Simulation summary

According to PBEsol on rescaled r2SCAN geometries, a free-standing (110) nanofilm (thickness 0.68 nm) of Ir (space group No. 225) (5-atomic-layer slab, ordered O adsorption on the top side at a coverage of 9.5 × 10¹⁴ atoms/cm², conduction along [001] at 300 K) (remark: not checked against measurements) has a ballistic conductance per unit width G/W of 6.47 G₀/nm, a ballistic conductance per unit area of 0.740 ×10¹⁵ S/m², a per-area ballistic conductance ratio (G/A)/(G/A)_bulk of 0.359 and a conductivity relative to bulk at the same constant relaxation time of 0.151.
According to DFT-r2SCAN, a free-standing 0.72 nm thick (100) film of NiAl (space group Pm-3m) (5 atomic layers, both faces Al-terminated, with 6.1 F atoms/nm² adsorbed in an ordered layer on the top face, 300 K, current along [010]) (remark: not checked against measurements) has a width-normalised ballistic conductance for a chemical potential shift of -0.2 eV of 8.62 G₀/nm, a width-normalised ballistic conductance for a chemical potential shift of -0.1 eV of 7.43 G₀/nm, a width-normalised ballistic conductance for a chemical potential shift of +0.1 eV of 8.37 G₀/nm and a width-normalised ballistic conductance for a chemical potential shift of +0.2 eV of 8.63 G₀/nm.
According to RPBE on rescaled r2SCAN geometries, a free-standing (111) nanofilm (thickness 0.62 nm) of Cu (space group No. 225) (3-atomic-layer slab, ordered H adsorption on the top side at a coverage of 9 × 10¹⁴ atoms/cm², conduction along [1-21] at 300 K) (remark: not checked against measurements) has a width-normalised ballistic conductance for a chemical potential shift of -0.2 eV of 7.37 G₀/nm, a width-normalised ballistic conductance for a chemical potential shift of -0.1 eV of 6.68 G₀/nm, a width-normalised ballistic conductance for a chemical potential shift of +0.1 eV of 5.86 G₀/nm and a width-normalised ballistic conductance for a chemical potential shift of +0.2 eV of 6.56 G₀/nm.
According to DFT-r2SCAN, a free-standing (111) nanofilm (thickness 0.62 nm) of NiSi$_{2}$ (nickel silicide) (space group No. 225) (6-atomic-layer slab, both surfaces Si-terminated, unrelaxed spacing of 0.78 Å to the subsurface Ni layer, ordered N adlayer (8 atoms/nm²) on the top surface, T = 300 K, transport along [10-1]) (remark: not checked against measurements; the adsorbed layer is unstable against desorbing as molecules) has a width-normalised ballistic conductance for a chemical potential shift of -0.2 eV of 3.94 G₀/nm, a width-normalised ballistic conductance for a chemical potential shift of -0.1 eV of 3.63 G₀/nm, a width-normalised ballistic conductance for a chemical potential shift of +0.1 eV of 3.27 G₀/nm and a width-normalised ballistic conductance for a chemical potential shift of +0.2 eV of 3.07 G₀/nm.
According to PBEsol on rescaled r2SCAN geometries, a free-standing (111) nanofilm (thickness 1.12 nm) of Ir-Al compound IrAl (space group No. 221) (13 atomic layers, Al-terminated on both sides, T = 300 K, transport along [10-1]) (remark: not checked against measurements) has a width-normalised ballistic conductance for a chemical potential shift of -0.2 eV of 9.63 G₀/nm, a width-normalised ballistic conductance for a chemical potential shift of -0.1 eV of 8.97 G₀/nm, a width-normalised ballistic conductance for a chemical potential shift of +0.1 eV of 7.16 G₀/nm and a width-normalised ballistic conductance for a chemical potential shift of +0.2 eV of 6.98 G₀/nm.
At the PBEsol on rescaled r2SCAN geometries level, a free-standing 1.09 nm thick (112) film of NbP (space group I41md) (10 atomic layers, unlike faces with the top one Nb-terminated, 300 K, current along [11-1]) (remark: not checked against measurements; functionals differ widely on its moments) shows a ballistic conductance per unit width G/W of 2.39 G₀/nm, a ballistic conductance per unit area of 0.170 ×10¹⁵ S/m², a per-area ballistic conductance ratio (G/A)/(G/A)_bulk of 4.43 and a conductivity relative to bulk at the same constant relaxation time of 2.45.
According to RPBE on rescaled r2SCAN geometries, a free-standing (010) nanofilm (thickness 0.9 nm) of PtSi (platinum silicide) (space group No. 62) (at 300 K, for charge transport in the [100] direction in a slab of 5 atomic planes) (remark: not checked against measurements) has a width-normalised ballistic conductance for a chemical potential shift of -0.2 eV of 5.88 G₀/nm, a width-normalised ballistic conductance for a chemical potential shift of -0.1 eV of 5.06 G₀/nm, a width-normalised ballistic conductance for a chemical potential shift of +0.1 eV of 4.42 G₀/nm and a width-normalised ballistic conductance for a chemical potential shift of +0.2 eV of 4.60 G₀/nm.
According to RPBE on rescaled r2SCAN geometries, a free-standing (100) nanofilm (thickness 0.62 nm) of Au (space group No. 225) (at 300 K, for charge transport in the [011] direction in a slab of 3 atomic planes) (remark: not checked against measurements) has a width-normalised ballistic conductance for a chemical potential shift of -0.2 eV of 7.15 G₀/nm, a width-normalised ballistic conductance for a chemical potential shift of -0.1 eV of 7.35 G₀/nm, a width-normalised ballistic conductance for a chemical potential shift of +0.1 eV of 7.58 G₀/nm and a width-normalised ballistic conductance for a chemical potential shift of +0.2 eV of 7.82 G₀/nm.
At the RPBE on rescaled r2SCAN geometries level, a free-standing (100) nanofilm (thickness 1.85 nm) of Ag (space group No. 225) (at 300 K, for charge transport in the [001] direction in a slab of 9 atomic planes) (remark: not checked against measurements) shows a ballistic conductance per unit width G/W of 18.8 G₀/nm, a ballistic conductance per unit area of 0.771 ×10¹⁵ S/m², a per-area ballistic conductance ratio (G/A)/(G/A)_bulk of 0.937 and a conductivity relative to bulk at the same constant relaxation time of 0.881.
At the DFT-r2SCAN level, a free-standing (100) nanofilm (thickness 0.63 nm) of Mo (space group No. 229) (at 300 K, for charge transport in the [001] direction in a slab of 4 atomic planes) (remark: not checked against measurements; magnetic here, unlike the bulk, perhaps spuriously; functionals differ widely on its moments) shows a ballistic conductance per unit width G/W of 9.82 G₀/nm, a ballistic conductance per unit area of 1.21 ×10¹⁵ S/m², a per-area ballistic conductance ratio (G/A)/(G/A)_bulk of 0.980, a conductivity relative to bulk at the same constant relaxation time of 0.544 and a percentage of ballistic conductance carried by majority-spin electrons of 40 %.
According to PBEsol + non-self-consistent spin-orbit coupling on rescaled r2SCAN geometries, a free-standing (100) nanofilm (thickness 1.33 nm) of Rh (space group No. 225) (at 300 K, for charge transport in the [001] direction in a slab of 7 atomic planes) (remark: not checked against measurements) has a width-normalised ballistic conductance for a chemical potential shift of -0.2 eV of 31.8 G₀/nm, a width-normalised ballistic conductance for a chemical potential shift of -0.1 eV of 31.7 G₀/nm, a width-normalised ballistic conductance for a chemical potential shift of +0.1 eV of 30.9 G₀/nm and a width-normalised ballistic conductance for a chemical potential shift of +0.2 eV of 31.1 G₀/nm.
According to RPBE on rescaled r2SCAN geometries, a free-standing (001) nanofilm (thickness 0.78 nm) of MoSi$_{2}$ (molybdenum silicide) (space group No. 139) (6-atomic-layer slab, both surfaces Si-terminated, unrelaxed spacing of 1.29 Å to the subsurface Mo layer, ordered Cl adlayer (9.7 atoms/nm²) on the top surface, T = 300 K, transport along [010]) (remark: not checked against measurements; the adsorbed atoms are so close that they probably repel and overlap) has a ballistic conductance per unit width G/W of 6.06 G₀/nm, a ballistic conductance per unit area of 0.596 ×10¹⁵ S/m², a per-area ballistic conductance ratio (G/A)/(G/A)_bulk of 5.34 and a conductivity relative to bulk at the same constant relaxation time of 3.26.
At the RPBE on rescaled r2SCAN geometries level, a free-standing (111) nanofilm (thickness 2.99 nm) of Al (space group No. 225) (at 300 K, for charge transport in the [1-21] direction in a slab of 13 atomic planes) (remark: not checked against measurements) shows a width-normalised ballistic conductance for a chemical potential shift of -0.2 eV of 48.6 G₀/nm, a width-normalised ballistic conductance for a chemical potential shift of -0.1 eV of 46.3 G₀/nm, a width-normalised ballistic conductance for a chemical potential shift of +0.1 eV of 47.8 G₀/nm and a width-normalised ballistic conductance for a chemical potential shift of +0.2 eV of 49.9 G₀/nm.
At the PBEsol + non-self-consistent spin-orbit coupling on rescaled r2SCAN geometries level, a free-standing (100) nanofilm (thickness 1.94 nm) of Ru-Al compound RuAl (space group No. 221) (13 atomic layers, Al-terminated on both sides, T = 300 K, transport along [010]) (remark: not checked against measurements) shows a ballistic conductance per unit width G/W of 25.1 G₀/nm, a ballistic conductance per unit area of 1.00 ×10¹⁵ S/m², a per-area ballistic conductance ratio (G/A)/(G/A)_bulk of 0.794 and a conductivity relative to bulk at the same constant relaxation time of 0.747.
At the DFT-r2SCAN level, a free-standing (111) nanofilm (thickness 1.42 nm) of Al-Sc compound Al$_{3}$Sc (space group No. 221) (at 300 K, for charge transport in the [1-21] direction in a slab of 6 atomic planes) (remark: not checked against measurements) shows a ballistic conductance per unit width G/W of 6.63 G₀/nm, a ballistic conductance per unit area of 0.363 ×10¹⁵ S/m², a per-area ballistic conductance ratio (G/A)/(G/A)_bulk of 0.646 and a conductivity relative to bulk at the same constant relaxation time of 0.370.
According to PBEsol + non-self-consistent spin-orbit coupling on rescaled r2SCAN geometries, a free-standing (10-10) nanofilm (thickness 0.56 nm) of MoP (molybdenum phosphide) (space group No. 187) (4-atomic-layer slab, asymmetrically terminated, topmost layer P, 300 K, J ∥ [0001]) (remark: not checked against measurements) has a ballistic conductance per unit width G/W of 4.89 G₀/nm, a ballistic conductance per unit area of 0.681 ×10¹⁵ S/m², a per-area ballistic conductance ratio (G/A)/(G/A)_bulk of 0.899 and a conductivity relative to bulk at the same constant relaxation time of 0.567.